Computed values

Within DFT (r2SCAN), CuLi2PS4 (I-42m) is found to have a formation energy of -0.84 eV/atom.
Within optB88-vdW, tin antimonide (Pmna) (remark: doubtful: it includes the strain energy of another functional's geometry) is found to have a formation energy of 0.08 eV/atom.
Within DFT (r2SCAN), Pd3RhFe4 (P4/mmm) is found to have a formation energy of -0.12 eV/atom.
Within r2SCAN+D3(BJ), C6H14N2Te10 (P-1) is found to have a formation energy of 0.25 eV/atom.
Within DFT (PBEsol), beta2-UNa2F6 is found to have a formation energy of -3.20 eV/atom.
C10H4N2S2 (P2_1/c) was studied in rVV10, where its formation energy equals 0.09 eV/atom.
C4H12CdI2N4Se4 (Fdd2) was studied in DFT (PBEsol) (remark: doubtful: it includes the strain energy of another functional's geometry), where its formation energy equals -0.17 eV/atom.
Within DFT (r2SCAN), In4CdSe7 (C2/c) is found to have a formation energy of -0.64 eV/atom.
Sc2SiSe (R-3m) was studied in DFT (r2SCAN), where its formation energy equals -1.34 eV/atom.
Within DFT (PBEsol), Cs2PuCl6 (P-3m1) is found to have a formation energy of -2.01 eV/atom. As measured, it has a formation enthalpy of -1982 kJ/mol (single crystal, 298.15 K).
aluminium monoselenide (I4/mmm) was studied in DFT (r2SCAN), where its formation energy equals -0.62 eV/atom.
Sn3VS3Se5 (Pm) was studied in PET-OMat-S (machine-learned potential) (remark: doubtful: it includes the strain energy of another functional's geometry), where its formation energy equals -0.40 eV/atom.
Within TM, RuAsTe (P21) (remark: doubtful: it includes the strain energy of another functional's geometry) is found to have a formation energy of -0.38 eV/atom.
Ni6AlTe2 (I4mm) was studied in hybrid DFT (HSE06) (remark: doubtful: it includes the strain energy of another functional's geometry), where its formation energy equals -0.33 eV/atom.
Within SevenNet-l3i5+D3(BJ) (machine-learned potential), TiSHBr (R3m) is found to have a formation energy of -1.15 eV/atom.
Within PET-MAD-S 1.6 (machine-learned potential), Pb2CdSnSe4 (P3m1) is found to have a formation energy of -0.47 eV/atom.
V2ZrC2 (Immm) was studied in MACE-MPA-0 (machine-learned potential), where its formation energy equals -0.64 eV/atom.
Within r2SCAN-L, GaFe6Si (P-6m2) is found to have a formation energy of -0.14 eV/atom.
Within DFT (PBEsol), Ni6TaSi (P4/mmm) is found to have a formation energy of -0.42 eV/atom.
Within DFT (r2SCAN), ordered Zr0.5Ti0.5O2 (I-4m2) is found to have a formation energy of -3.53 eV/atom. As measured, ZrTiO4 (Pbcn) has a formation enthalpy of -2024.1 kJ/mol (298 K).
Within hybrid DFT (HSE06), VNbHf2O8F2 (Cm) (remark: doubtful: two programs disagree under PBEsol) is found to have a formation energy of -3.22 eV/atom.
Within SevenNet-l3i5 (machine-learned potential), Co3Ni5Si4 (P3m1) is found to have a formation energy of -0.50 eV/atom.
BiInO2 (C2/c) was studied in MACE-MPA-0 (machine-learned potential), where its formation energy equals -1.26 eV/atom.
B2 InLa was studied in BEEF-vdW, where its formation energy equals -0.51 eV/atom.
2H-SiC (P63mc) (started as wurtzite) was studied in hybrid DFT (HSE06) (remark: doubtful: it includes the strain energy of another functional's geometry), where its formation energy equals -0.31 eV/atom. Experimentally, SiC (β, cubic, F-43m) has a formation enthalpy of -65.3 kJ/mol, or -0.338 eV/atom (298 K).
Within MACE-MPA-0 (machine-learned potential), T′-lanthanum copper oxide is found to have a formation energy of -2.80 eV/atom.
Zr2PdPtGe2 (Pmc21) was studied in DFT (r2SCAN) (remark: doubtful: it includes the strain energy of another functional's geometry), where its formation energy equals -1.02 eV/atom.
Al4PtCoRh2 (R-3m) was studied in MACE-MPA-0 (machine-learned potential), where its formation energy equals -0.92 eV/atom.
PtMoSe2Te2 (P-3m1) was studied in r2SCAN+rVV10, where its formation energy equals -0.27 eV/atom.
PdSiS4 (P2/m) was studied in r2SCAN+D3(BJ) (remark: doubtful: it includes the strain energy of another functional's geometry), where its formation energy equals -0.57 eV/atom.
Within DFT-LDA, InGaSe2 (P4/mmm) (remark: doubtful: it includes the strain energy of another functional's geometry) is found to have a formation energy of -0.40 eV/atom.
Within DFT (r2SCAN), Cd3SbI3 (Pm) is found to have a formation energy of -0.61 eV/atom.